{"formula": "β-Li₂TiO₃", "xc": "r2SCAN", "density [g/cm³]": 3.46, "energy above competing phases [meV/atom]": -58, "cohesive energy [eV/atom]": 5.59, "experiment": "density = 3.43 g/cm³"}
{"formula": "GaAl₂N₃", "sg": "Cmc2₁", "xc": "a learned potential, quasi-harmonic to first order, on a structure that the potential relaxed and DFT didn't", "thermal expansion along c at 300 K by a learned potential [10⁻⁶/K]": 2.9}
{"formula": "Ba₂CoH₆", "sg": "Fm3̄m", "xc": "r2SCAN", "magnetic moment [μB per atom]": 0.0}
{"formula": "Mn₃Ga₂Al₂", "sg": "C2/m", "case": "(203̄) facet", "xc": "r2SCAN", "work function [eV]": 4.4}
{"formula": "K₂MgBr₄", "sg": "Cmmm", "xc": "AFQMC on cohesion (with the RPA's size correction)", "cohesive energy by AFQMC [eV per atom]": 3.16, "share of the cohesive energy that comes from correlation [%]": 25.9}
{"formula": "Mn2Pd5Zn", "sg": "Pbam", "xc": "r2SCAN", "volume [Å³ per atom]": 15}
{"formula": "InSe3", "sg": "P1", "xc": "HSE06, with r2SCAN's spin-orbit correction", "theoretical band gap in the cell [eV]": 1.39}
{"formula": "Ruddlesden-Popper Sr₃Fe₂O₇", "xc": "r2SCAN", "density [g/cm³]": 5.49, "energy above competing phases [meV/atom]": 0, "cohesive energy [eV/atom]": 5.31, "states at Fermi level [per eV per atom]": 0.12}
{"formula": "double perovskite Ca₂ScNbO₆", "xc": "r2SCAN", "volume [Å³ per atom]": 12}
{"formula": "NiAs-type NiTe", "sg": "P6₃/mmc", "case": "nonmagnetic calculation", "xc": "r2SCAN", "density [g/cm³]": 8.47, "cohesive energy [eV/atom]": 3.61, "states at Fermi level [per eV per atom]": 0.657, "experiment": "NiTe (NiAs type, P63/mmc): density = 8.5 g/cm³ (X-ray density, X-ray powder diffraction); NiTe (P63/mmc): cohesive energy = 660 kJ/mol, or 3.42 eV per atom (heats of formation)"}
{"formula": "BaSr₂O₃", "sg": "P3̄m1", "xc": "AFQMC on the volume (with the RPA's size correction)", "bulk modulus by AFQMC [GPa]": 83.7, "volume by AFQMC [Å³ per atom]": 18.38, "correction by AFQMC to the volume [%]": -0.5}
{"formula": "Mg5SeS4", "sg": "I4/mmm", "xc": "AFQMC on cohesion (with the RPA's size correction)", "cohesive energy by AFQMC [eV per atom]": 3.93, "share of the cohesive energy that comes from correlation [%]": 32}
{"formula": "BiO₂", "sg": "C2/c", "case": "(110) facet", "xc": "r2SCAN+rVV10", "ionization energy [eV]": 5.1}
{"formula": "perovskite YVO₃", "sg": "Pnma", "xc": "r2SCANh", "formation energy [eV per atom]": -3.4}
{"formula": "Bi₂(SeO₄)(TeO₃)₂", "sg": "C2/c", "xc": "r2SCAN+rVV10", "density [g/cm³]": 6.73, "energy above competing phases [meV/atom]": 30, "cohesive energy [eV/atom]": 3.93, "experiment": "density = 6.807 g/cm³ (calculated from unit cell, X-ray)"}
{"formula": "Nb₃Mn₃C", "sg": "I4₁md", "case": "(100) facet", "xc": "r2SCAN", "surface energy [J/m²]": 2.5}